Computed values

formula, space group, system, functional, result
silica (SiO2), "I4/mcm, #140", "substitutional B impurity at the Si site (B_Si), substituted fraction x = 1/8", PBE+D3, total magnetization of the cell 1 Bohr magnetons; largest local spin magnetic moment μ_spin 0.228 Bohr magnetons
Ti2NO, "R-3m, #166", "(11-20) surface plane, film 9.0 angstroms in thickness", SevenNet-l3i5 (machine-learned potential), γ_surf 1.91 J/m²